{"compound": "gaseous Al(N(CH3)2)2Cp", "system": "at 10 Pa with 100 Pa N2 as the bath gas", "method": "unimolecular rate theory on r2SCAN-D4//PBE0-D3(BJ)", "remark": "the same calculation in ωB97M-V missed its lab check on main-group rates", "log10 of the total first-order rate constant for one-step unimolecular decomposition, in s⁻¹, at 100 °C": -9.6, "log10 of the total first-order rate constant for one-step unimolecular decomposition, in s⁻¹, at 200 °C": -4.7, "log10 of the total first-order rate constant for one-step unimolecular decomposition, in s⁻¹, at 300 °C": -1.6, "log10 of the total first-order rate constant for one-step unimolecular decomposition, in s⁻¹, at 400 °C": 0.6, "T at which k_uni,tot = 0.01 s⁻¹ (one-step decomposition) [°C]": 285}
{"compound": "gaseous Al(N(CH3)2)Cl2", "system": "at 10 Pa with 100 Pa N2 as the bath gas", "method": "unimolecular rate theory on ωB97M(2)//PBE0-D3(BJ)", "remark": "the same calculation in ωB97M-V missed its lab check on main-group rates", "log10 of the total first-order rate constant for one-step unimolecular decomposition, in s⁻¹, at 100 °C": -10.5, "log10 of the total first-order rate constant for one-step unimolecular decomposition, in s⁻¹, at 200 °C": -5.4, "log10 of the total first-order rate constant for one-step unimolecular decomposition, in s⁻¹, at 300 °C": -2.1, "log10 of the total first-order rate constant for one-step unimolecular decomposition, in s⁻¹, at 400 °C": 0.2, "T at which k_uni,tot = 0.01 s⁻¹ (one-step decomposition) [°C]": 305}
{"compound": "gaseous Cu(dmap)2", "system": "10 Pa in 100 Pa of N2, dmap: 1-dimethylamino-2-propoxide", "method": "unimolecular rate theory on PBE0-D3(BJ)", "remark": "the same calculation in ωB97M-V missed its lab check on main-group rates", "log10 of the total first-order rate constant for one-step unimolecular decomposition, in s⁻¹, at 100 °C": -6.8, "log10 of the total first-order rate constant for one-step unimolecular decomposition, in s⁻¹, at 200 °C": -2.4, "log10 of the total first-order rate constant for one-step unimolecular decomposition, in s⁻¹, at 300 °C": 0.4, "log10 of the total first-order rate constant for one-step unimolecular decomposition, in s⁻¹, at 400 °C": 2.4, "T at which k_uni,tot = 0.01 s⁻¹ (one-step decomposition) [°C]": 215}
{"compound": "gaseous Al(C2H5)Cl2", "system": "10 Pa in 100 Pa of N2", "method": "unimolecular rate theory on CCSD(T)//PBE0-D3(BJ)", "remark": "the same calculation in ωB97M-V missed its lab check on main-group rates", "log10 of the total first-order rate constant for one-step unimolecular decomposition, in s⁻¹, at 100 °C": -10.1, "log10 of the total first-order rate constant for one-step unimolecular decomposition, in s⁻¹, at 200 °C": -5.3, "log10 of the total first-order rate constant for one-step unimolecular decomposition, in s⁻¹, at 300 °C": -2.2, "log10 of the total first-order rate constant for one-step unimolecular decomposition, in s⁻¹, at 400 °C": 0.0, "T at which k_uni,tot = 0.01 s⁻¹ (one-step decomposition) [°C]": 305}
{"compound": "gaseous BH2F", "system": "10 Pa in 100 Pa of N2", "method": "unimolecular rate theory on ωB97M(2)//PBE0-D3(BJ)", "remark": "the same calculation in ωB97M-V missed its lab check on main-group rates", "log10 of the total first-order rate constant for one-step unimolecular decomposition, in s⁻¹, at 100 °C": -45.9, "log10 of the total first-order rate constant for one-step unimolecular decomposition, in s⁻¹, at 200 °C": -33.8, "log10 of the total first-order rate constant for one-step unimolecular decomposition, in s⁻¹, at 300 °C": -25.9, "log10 of the total first-order rate constant for one-step unimolecular decomposition, in s⁻¹, at 400 °C": -20.4}
{"compound": "gaseous Rh(CH2CHCH2)3", "system": "at 10 Pa with 100 Pa N2 as the bath gas", "method": "unimolecular rate theory on r2SCAN-D4//PBE0-D3(BJ)", "remark": "the same calculation in ωB97M-V missed its lab check on main-group rates; faster routes may be missing", "log10 of the total first-order rate constant for one-step unimolecular decomposition, in s⁻¹, at 100 °C": -9.2, "log10 of the total first-order rate constant for one-step unimolecular decomposition, in s⁻¹, at 200 °C": -3.0, "log10 of the total first-order rate constant for one-step unimolecular decomposition, in s⁻¹, at 300 °C": 1.0, "log10 of the total first-order rate constant for one-step unimolecular decomposition, in s⁻¹, at 400 °C": 3.7, "T at which k_uni,tot = 0.01 s⁻¹ (one-step decomposition) [°C]": 220}
{"compound": "gaseous BH2OH", "system": "at 10 Pa with 100 Pa N2 as the bath gas", "method": "unimolecular rate theory on CCSD(T)//PBE0-D3(BJ)", "remark": "the same calculation in ωB97M-V missed its lab check on main-group rates", "log10 of the total first-order rate constant for one-step unimolecular decomposition, in s⁻¹, at 100 °C": -21.4, "log10 of the total first-order rate constant for one-step unimolecular decomposition, in s⁻¹, at 200 °C": -14.4, "log10 of the total first-order rate constant for one-step unimolecular decomposition, in s⁻¹, at 300 °C": -9.9, "log10 of the total first-order rate constant for one-step unimolecular decomposition, in s⁻¹, at 400 °C": -6.7, "T at which k_uni,tot = 0.01 s⁻¹ (one-step decomposition) [°C]": 645}
{"compound": "gaseous Al(C2H5)2I", "system": "at 10 Pa with 100 Pa N2 as the bath gas", "method": "unimolecular rate theory on r2SCAN-D4//PBE0-D3(BJ)", "remark": "the same calculation in ωB97M-V missed its lab check on main-group rates", "log10 of the total first-order rate constant for one-step unimolecular decomposition, in s⁻¹, at 100 °C": -4.4, "log10 of the total first-order rate constant for one-step unimolecular decomposition, in s⁻¹, at 200 °C": -0.7, "log10 of the total first-order rate constant for one-step unimolecular decomposition, in s⁻¹, at 300 °C": 1.7, "log10 of the total first-order rate constant for one-step unimolecular decomposition, in s⁻¹, at 400 °C": 3.4, "T at which k_uni,tot = 0.01 s⁻¹ (one-step decomposition) [°C]": 160}
{"compound": "gaseous Al(CH3CH(CH2)CH3)2(N(CH3)2)", "system": "at 10 Pa with 100 Pa N2 as the bath gas", "method": "unimolecular rate theory on r2SCAN-D4//PBE0-D3(BJ)", "remark": "the same calculation in ωB97M-V missed its lab check on main-group rates", "log10 of the total first-order rate constant for one-step unimolecular decomposition, in s⁻¹, at 100 °C": -3.4, "log10 of the total first-order rate constant for one-step unimolecular decomposition, in s⁻¹, at 200 °C": 0.1, "log10 of the total first-order rate constant for one-step unimolecular decomposition, in s⁻¹, at 300 °C": 2.4, "log10 of the total first-order rate constant for one-step unimolecular decomposition, in s⁻¹, at 400 °C": 4.1, "T at which k_uni,tot = 0.01 s⁻¹ (one-step decomposition) [°C]": 135}
{"compound": "gaseous Al(C2H5)2(CH3O)", "system": "at 10 Pa with 100 Pa N2 as the bath gas", "method": "unimolecular rate theory on r2SCAN-D4//PBE0-D3(BJ)", "remark": "the same calculation in ωB97M-V missed its lab check on main-group rates", "log10 of the total first-order rate constant for one-step unimolecular decomposition, in s⁻¹, at 100 °C": -6.3, "log10 of the total first-order rate constant for one-step unimolecular decomposition, in s⁻¹, at 200 °C": -2.3, "log10 of the total first-order rate constant for one-step unimolecular decomposition, in s⁻¹, at 300 °C": 0.3, "log10 of the total first-order rate constant for one-step unimolecular decomposition, in s⁻¹, at 400 °C": 2.2, "T at which k_uni,tot = 0.01 s⁻¹ (one-step decomposition) [°C]": 210}
{"compound": "gaseous Hf(CH3)2Cp2", "system": "at 10 Pa with 100 Pa N2 as the bath gas", "method": "unimolecular rate theory on ωB97M(2)//PBE0-D3(BJ)", "remark": "the same calculation in ωB97M-V missed its lab check on main-group rates; faster routes may be missing", "log10 of the total first-order rate constant for one-step unimolecular decomposition, in s⁻¹, at 100 °C": -12.4, "log10 of the total first-order rate constant for one-step unimolecular decomposition, in s⁻¹, at 200 °C": -7.1, "log10 of the total first-order rate constant for one-step unimolecular decomposition, in s⁻¹, at 300 °C": -3.7, "log10 of the total first-order rate constant for one-step unimolecular decomposition, in s⁻¹, at 400 °C": -1.3, "T at which k_uni,tot = 0.01 s⁻¹ (one-step decomposition) [°C]": 370}
{"compound": "gaseous Al(CH3CH(CH2)CH3)2(MeCp)", "system": "at 10 Pa with 100 Pa N2 as the bath gas", "method": "unimolecular rate theory on CCSD(T)//PBE0-D3(BJ)", "remark": "the same calculation in ωB97M-V missed its lab check on main-group rates", "log10 of the total first-order rate constant for one-step unimolecular decomposition, in s⁻¹, at 100 °C": -7.3, "log10 of the total first-order rate constant for one-step unimolecular decomposition, in s⁻¹, at 200 °C": -3.0, "log10 of the total first-order rate constant for one-step unimolecular decomposition, in s⁻¹, at 300 °C": -0.2, "log10 of the total first-order rate constant for one-step unimolecular decomposition, in s⁻¹, at 400 °C": 1.8, "T at which k_uni,tot = 0.01 s⁻¹ (one-step decomposition) [°C]": 230}
{"compound": "gaseous SiBr(CH3)3", "system": "at 10 Pa with 100 Pa N2 as the bath gas", "method": "unimolecular rate theory on ωB97M(2)//PBE0-D3(BJ)", "remark": "the same calculation in ωB97M-V missed its lab check on main-group rates; faster routes may be missing", "log10 of the total first-order rate constant for one-step unimolecular decomposition, in s⁻¹, at 100 °C": -29.0, "log10 of the total first-order rate constant for one-step unimolecular decomposition, in s⁻¹, at 200 °C": -20.0, "log10 of the total first-order rate constant for one-step unimolecular decomposition, in s⁻¹, at 300 °C": -14.1, "log10 of the total first-order rate constant for one-step unimolecular decomposition, in s⁻¹, at 400 °C": -10.0, "T at which k_uni,tot = 0.01 s⁻¹ (one-step decomposition) [°C]": 700}
{"compound": "gaseous Al(CH3O)(CH3)2", "system": "at 10 Pa with 100 Pa N2 as the bath gas", "method": "unimolecular rate theory on ωB97M(2)//PBE0-D3(BJ)", "remark": "the same calculation in ωB97M-V missed its lab check on main-group rates", "log10 of the total first-order rate constant for one-step unimolecular decomposition, in s⁻¹, at 100 °C": -14.3, "log10 of the total first-order rate constant for one-step unimolecular decomposition, in s⁻¹, at 200 °C": -8.5, "log10 of the total first-order rate constant for one-step unimolecular decomposition, in s⁻¹, at 300 °C": -4.7, "log10 of the total first-order rate constant for one-step unimolecular decomposition, in s⁻¹, at 400 °C": -2.0, "T at which k_uni,tot = 0.01 s⁻¹ (one-step decomposition) [°C]": 400}
{"compound": "gaseous Al(CH3CH(CH3)O)(CH3)2", "system": "at 10 Pa with 100 Pa N2 as the bath gas", "method": "unimolecular rate theory on ωB97M(2)//PBE0-D3(BJ)", "remark": "the same calculation in ωB97M-V missed its lab check on main-group rates", "log10 of the total first-order rate constant for one-step unimolecular decomposition, in s⁻¹, at 100 °C": -7.4, "log10 of the total first-order rate constant for one-step unimolecular decomposition, in s⁻¹, at 200 °C": -2.6, "log10 of the total first-order rate constant for one-step unimolecular decomposition, in s⁻¹, at 300 °C": 0.2, "log10 of the total first-order rate constant for one-step unimolecular decomposition, in s⁻¹, at 400 °C": 2.2, "T at which k_uni,tot = 0.01 s⁻¹ (one-step decomposition) [°C]": 220}
{"compound": "gaseous SiH3OH", "system": "10 Pa in 100 Pa of N2", "method": "unimolecular rate theory on ωB97M(2)//PBE0-D3(BJ)", "remark": "the same calculation in ωB97M-V missed its lab check on main-group rates", "log10 of the total first-order rate constant for one-step unimolecular decomposition, in s⁻¹, at 100 °C": -25.5, "log10 of the total first-order rate constant for one-step unimolecular decomposition, in s⁻¹, at 200 °C": -17.3, "log10 of the total first-order rate constant for one-step unimolecular decomposition, in s⁻¹, at 300 °C": -11.9, "log10 of the total first-order rate constant for one-step unimolecular decomposition, in s⁻¹, at 400 °C": -8.2, "T at which k_uni,tot = 0.01 s⁻¹ (one-step decomposition) [°C]": 675}
{"compound": "gaseous CH3CH2OH", "system": "at 10 Pa with 100 Pa N2 as the bath gas", "method": "unimolecular rate theory on r2SCAN-D4//PBE0-D3(BJ)", "remark": "the same calculation in ωB97M-V missed its lab check on main-group rates", "log10 of the total first-order rate constant for one-step unimolecular decomposition, in s⁻¹, at 100 °C": -22.3, "log10 of the total first-order rate constant for one-step unimolecular decomposition, in s⁻¹, at 200 °C": -14.7, "log10 of the total first-order rate constant for one-step unimolecular decomposition, in s⁻¹, at 300 °C": -9.7, "log10 of the total first-order rate constant for one-step unimolecular decomposition, in s⁻¹, at 400 °C": -6.2, "T at which k_uni,tot = 0.01 s⁻¹ (one-step decomposition) [°C]": 575}
{"compound": "gaseous MoO2(acac)2", "system": "10 Pa in 100 Pa of N2, acac: acetylacetonate", "method": "unimolecular rate theory on ωB97M-V//PBE0-D3(BJ)", "remark": "this method missed its lab check on main-group rates", "log10 of the total first-order rate constant for one-step unimolecular decomposition, in s⁻¹, at 100 °C": -13.0, "log10 of the total first-order rate constant for one-step unimolecular decomposition, in s⁻¹, at 200 °C": -7.6, "log10 of the total first-order rate constant for one-step unimolecular decomposition, in s⁻¹, at 300 °C": -4.1, "log10 of the total first-order rate constant for one-step unimolecular decomposition, in s⁻¹, at 400 °C": -1.4, "T at which k_uni,tot = 0.01 s⁻¹ (one-step decomposition) [°C]": 375}
{"compound": "gaseous Al(N(CH3)2)2Cl", "system": "at 10 Pa with 100 Pa N2 as the bath gas", "method": "unimolecular rate theory on ωB97M-V//PBE0-D3(BJ)", "remark": "this method missed its lab check on main-group rates", "log10 of the total first-order rate constant for one-step unimolecular decomposition, in s⁻¹, at 100 °C": -11.4, "log10 of the total first-order rate constant for one-step unimolecular decomposition, in s⁻¹, at 200 °C": -6.2, "log10 of the total first-order rate constant for one-step unimolecular decomposition, in s⁻¹, at 300 °C": -2.7, "log10 of the total first-order rate constant for one-step unimolecular decomposition, in s⁻¹, at 400 °C": -0.3, "T at which k_uni,tot = 0.01 s⁻¹ (one-step decomposition) [°C]": 325}
{"compound": "gaseous SiH4", "system": "at 10 Pa with 100 Pa N2 as the bath gas", "method": "unimolecular rate theory on ωB97M(2)//PBE0-D3(BJ)", "remark": "the same calculation in ωB97M-V missed its lab check on main-group rates", "log10 of the total first-order rate constant for one-step unimolecular decomposition, in s⁻¹, at 100 °C": -22.1, "log10 of the total first-order rate constant for one-step unimolecular decomposition, in s⁻¹, at 200 °C": -14.9, "log10 of the total first-order rate constant for one-step unimolecular decomposition, in s⁻¹, at 300 °C": -10.2, "log10 of the total first-order rate constant for one-step unimolecular decomposition, in s⁻¹, at 400 °C": -7.0, "T at which k_uni,tot = 0.01 s⁻¹ (one-step decomposition) [°C]": 655}
{"compound": "gaseous Al(CH3CH(CH2)CH3)2(dmap)", "system": "10 Pa in 100 Pa of N2, dmap: 1-dimethylamino-2-propoxide", "method": "unimolecular rate theory on r2SCAN-D4//PBE0-D3(BJ)", "remark": "the same calculation in ωB97M-V missed its lab check on main-group rates", "log10 of the total first-order rate constant for one-step unimolecular decomposition, in s⁻¹, at 100 °C": -9.2, "log10 of the total first-order rate constant for one-step unimolecular decomposition, in s⁻¹, at 200 °C": -4.5, "log10 of the total first-order rate constant for one-step unimolecular decomposition, in s⁻¹, at 300 °C": -1.4, "log10 of the total first-order rate constant for one-step unimolecular decomposition, in s⁻¹, at 400 °C": 0.8, "T at which k_uni,tot = 0.01 s⁻¹ (one-step decomposition) [°C]": 275}
{"compound": "gaseous Ni(dmap)2", "system": "10 Pa in 100 Pa of N2, dmap: 1-dimethylamino-2-propoxide", "method": "unimolecular rate theory on PBE0-D3(BJ)", "remark": "the same calculation in ωB97M-V missed its lab check on main-group rates; faster routes may be missing; the fastest channel needs a change of spin, so may be far slower; a ground state's spin is unsure", "log10 of the total first-order rate constant for one-step unimolecular decomposition, in s⁻¹, at 100 °C": -8.0, "log10 of the total first-order rate constant for one-step unimolecular decomposition, in s⁻¹, at 200 °C": -3.3, "log10 of the total first-order rate constant for one-step unimolecular decomposition, in s⁻¹, at 300 °C": -0.3, "log10 of the total first-order rate constant for one-step unimolecular decomposition, in s⁻¹, at 400 °C": 1.8, "T at which k_uni,tot = 0.01 s⁻¹ (one-step decomposition) [°C]": 240}
{"compound": "gaseous cyclo[C(CH3)CH2CH2CH2CH]", "system": "at 10 Pa with 100 Pa N2 as the bath gas", "method": "unimolecular rate theory on ωB97M(2)//PBE0-D3(BJ)", "remark": "the same calculation in ωB97M-V missed its lab check on main-group rates; faster routes may be missing", "log10 of the total first-order rate constant for one-step unimolecular decomposition, in s⁻¹, at 100 °C": -22.3, "log10 of the total first-order rate constant for one-step unimolecular decomposition, in s⁻¹, at 200 °C": -14.9, "log10 of the total first-order rate constant for one-step unimolecular decomposition, in s⁻¹, at 300 °C": -10.1, "log10 of the total first-order rate constant for one-step unimolecular decomposition, in s⁻¹, at 400 °C": -6.6, "T at which k_uni,tot = 0.01 s⁻¹ (one-step decomposition) [°C]": 610}
{"compound": "gaseous SiH(CH3)3", "system": "10 Pa in 100 Pa of N2", "method": "unimolecular rate theory on ωB97M-V//PBE0-D3(BJ)", "remark": "this method missed its lab check on main-group rates", "log10 of the total first-order rate constant for one-step unimolecular decomposition, in s⁻¹, at 100 °C": -30.9, "log10 of the total first-order rate constant for one-step unimolecular decomposition, in s⁻¹, at 200 °C": -21.5, "log10 of the total first-order rate constant for one-step unimolecular decomposition, in s⁻¹, at 300 °C": -15.3, "log10 of the total first-order rate constant for one-step unimolecular decomposition, in s⁻¹, at 400 °C": -10.8, "T at which k_uni,tot = 0.01 s⁻¹ (one-step decomposition) [°C]": 705}